Computed values

Task: estimate the DFT-r2SCAN result for CuCsSe [P6₃/mmc] (using the TlCuSe cell parameters).
Answer: C33 104.1 GPa, C44 41.22 GPa, Poisson's ratio (Voigt–Reuss–Hill average) 0.302, polycrystalline longitudinal elastic wave velocity v_l 4.411 km/s, transverse acoustic velocity v_T in polycrystalline form 2.348 km/s and Debye temperature from elastic constants 271.2 K

Q: What does DFT-PBEsol give for PtCoLa₂C [P4/mmm]?
A: The C33 is 323.0 GPa, the C44 is 16.75 GPa, the Poisson's ratio (Voigt–Reuss–Hill average) is 0.345, the polycrystalline longitudinal elastic wave velocity v_l is 4.232 km/s, the transverse acoustic velocity v_T in polycrystalline form is 2.058 km/s and the Debye temperature from elastic constants is 255.5 K.

Task: estimate the DFT-PBEsol result for WMoO6 [P4/mmm].
Answer: C33 612.5 GPa, C44 66.33 GPa, Poisson's ratio (Voigt–Reuss–Hill average) 0.276, polycrystalline longitudinal elastic wave velocity v_l 8.406 km/s, transverse acoustic velocity v_T in polycrystalline form 4.676 km/s and Debye temperature from elastic constants 647.7 K

Q: What does DFT-r2SCAN give for Ni₂Ru₃La [P6/mmm]?
A: The C33 is 296.9 GPa, the C44 is 67.66 GPa, the Poisson's ratio (Voigt–Reuss–Hill average) is 0.378, the polycrystalline longitudinal elastic wave velocity v_l is 5.132 km/s, the transverse acoustic velocity v_T in polycrystalline form is 2.270 km/s and the Debye temperature from elastic constants is 302.9 K.

Q: What does DFT-r2SCAN give for MAX-phase AlHf₂C?
A: The C33 is 276.4 GPa, the C44 is 112.0 GPa, the Poisson's ratio (Voigt–Reuss–Hill average) is 0.185, the polycrystalline longitudinal elastic wave velocity v_l is 5.475 km/s, the transverse acoustic velocity v_T in polycrystalline form is 3.402 km/s and the Debye temperature from elastic constants is 438.1 K.

Q: What does DFT-r2SCAN give for Zn₂PdIr₂FeTi₂ [P4̄m2]?
A: The C33 is 273.3 GPa, the C44 is 121.6 GPa, the Poisson's ratio (Voigt–Reuss–Hill average) is 0.315, the polycrystalline longitudinal elastic wave velocity v_l is 5.360 km/s, the transverse acoustic velocity v_T in polycrystalline form is 2.785 km/s and the Debye temperature from elastic constants is 387.8 K.

Q: What does DFT-HSE06 give for Ti₂Al₃Ta₂ [R3̄m]?
A: The C33 is 274.7 GPa, the C44 is 46.34 GPa, the Poisson's ratio (Voigt–Reuss–Hill average) is 0.396, the polycrystalline longitudinal elastic wave velocity v_l is 4.806 km/s, the transverse acoustic velocity v_T in polycrystalline form is 1.994 km/s and the Debye temperature from elastic constants is 264.2 K.

Q: What does DFT-r2SCAN give for Cd4Ag4Bi3Sb [I4mm] (on the lattice of Mg4Ag4Bi3Sb)?
A: The C33 is 98.93 GPa, the C44 is 7.00 GPa, the Poisson's ratio (Voigt–Reuss–Hill average) is 0.430, the polycrystalline longitudinal elastic wave velocity v_l is 2.973 km/s, the transverse acoustic velocity v_T in polycrystalline form is 1.045 km/s and the Debye temperature from elastic constants is 123.8 K.